Computed values

crystal  space group  system  functional  remark  net spin moment [μB/atom]
CrRb₃O₄  I4̄2m, no. 121  -  DFT (PBEsol)  -  0.1
trirutile VTa₂O₆  -  ε_biax = -1% in the (100) plane  mBEEF  not the ground state  0.3
C₄H₁₂Cl₂CuN₂₀  P4nc, no. 104  -  DFT-LDA  -  0.0
Al₄Ni₂Mn  R3̄m, no. 166  -  DFT-LDA  -  0.2